Q: What does LDA give for Sn2Ru6Zr3Ge [Immm]?
A: The E_form is -0.59 eV atom⁻¹.

Task: estimate the SevenNet-0 (machine-learned potential) result for Sc3InBi2O4 [Amm2].
Answer: E_form -2.19 eV atom⁻¹

Q: What does r²SCAN give for Ba6SSe3Te2 [C2/m]?
A: The E_form is -2.28 eV atom⁻¹.

Q: What does LDA give for YScV2O8 [I-4]?
A: The E_form is -3.29 eV atom⁻¹.

Q: What does r2SCAN+SOC give for VTi2Ge6 [C222]?
A: The E_form is -0.30 eV atom⁻¹.

Q: What does HSE06 give for Al2AgNiRu [I4mm] (remark: doubtful: it includes the strain energy of another functional's geometry)?
A: The E_form is -0.53 eV atom⁻¹.

Q: What does vdW-DF2 give for Rh3P3I5Cl [P31m]?
A: The E_form is -0.50 eV atom⁻¹.

Q: What does HSE06 give for Zn6HfMg [P4/mmm] (remark: doubtful: it includes the strain energy of another functional's geometry)?
A: The E_form is -0.07 eV atom⁻¹.

Q: What does rMS-RPBEl give for Sr2Ca2Mg2P2BiSb [Cm]?
A: The E_form is -0.97 eV atom⁻¹.

Task: estimate the PBEsol result for TiV3C4 [Pmm2].
Answer: E_form 0.05 eV atom⁻¹

Q: What does r²SCAN give for In5YO9 [Cm]?
A: The E_form is -2.10 eV atom⁻¹.

Q: What does PET-OMAD-S (machine-learned potential) give for MoWNbC3 [Cm]?
A: The E_form is -0.27 eV atom⁻¹.

Task: estimate the r²SCAN result for ordered In0.6Ga0.4As [Imm2].
Answer: E_form -0.40 eV atom⁻¹

Q: What does rev-vdW-DF2 give for CdLi2GeSe2S2 [P1] (remark: doubtful: it includes the strain energy of another functional's geometry)?
A: The E_form is -0.84 eV atom⁻¹.

Q: What does HSE06 give for InRu3Ta2 [P4/mmm]?
A: The E_form is -0.52 eV atom⁻¹.

Task: estimate the GAM result for Pt5Cd [Cmmm].
Answer: E_form -0.14 eV atom⁻¹

Task: estimate the vdW-DF-cx result for TaLaBa2O6 [C2/m] (remark: doubtful: it includes the strain energy of another functional's geometry).
Answer: E_form -3.47 eV atom⁻¹

Task: estimate the PET-MAD-S 1.6 (machine-learned potential) result for ScCaP [P4/nmm].
Answer: E_form -1.06 eV atom⁻¹

Q: What does HSE06+D3(BJ) give for LaSe2Cl2 [C2/m]?
A: The E_form is -1.70 eV atom⁻¹.

Q: What does PET-OMat-S (machine-learned potential) give for In3AlAs2Sb2 [P3m1]?
A: The E_form is -0.16 eV atom⁻¹.

Task: estimate the PBEsol result for KNaLiP [R3m].
Answer: E_form -0.37 eV atom⁻¹

Q: What does r2SCAN+SOC give for TiHg2Cu3 [P-3m1]?
A: The E_form is 0.06 eV atom⁻¹.

Task: estimate the r²SCAN result for NaBiTi2O6 [Pmm2].
Answer: E_form -2.66 eV atom⁻¹

Task: estimate the SOGGA result for CsSrH2F [P4/mmm].
Answer: E_form -1.37 eV atom⁻¹